Computed values

[PET-OMat-S (machine-learned potential)] hexagonal Ti2PtAgAl2 [No. 187]: formation energy = -0.55 eV per atom
[MS-B86bl] tetragonal Ca4InSnGe4 [No. 83] (remark: doubtful: it includes the strain energy of another functional's geometry): formation energy = -0.55 eV per atom
[DFT-r2SCAN] orthorhombic Hf2TaGe6 [No. 21]: formation energy = -0.35 eV per atom
[DFT-r2SCAN] Sb4STe5 [Pm] (remark: doubtful: it includes the strain energy of another functional's geometry): formation energy = -0.13 eV per atom
[DFT-PBEsol] orthorhombic Ca2AgN [No. 63]: formation energy = -0.67 eV per atom
[DFT-PBEsol] tetragonal LuAg2O4 [No. 88]: formation energy = -1.40 eV per atom
[DFT-r2SCAN] tetragonal Ti5Ru4Ga [No. 123]: formation energy = -0.75 eV per atom
[AM05] rutile magnesium difluoride [No. 136]: formation energy = -3.54 eV per atom [measured: formation enthalpy = -1123.4 kJ/mol, or -3.8811 eV/atom (298 K)]
[DFT-PBEsol] orthorhombic PbGe2Se3 [No. 63]: formation energy = -0.20 eV per atom
[PET-MAD-S 1.6 (machine-learned potential)] monoclinic CuI2Br [No. 11]: formation energy = -0.38 eV per atom
[DFT-PBEsol] monoclinic Zr5TiN [No. 8]: formation energy = -0.56 eV per atom
[DFT-PBEsol] hexagonal IrCu3 [No. 194]: formation energy = 0.17 eV per atom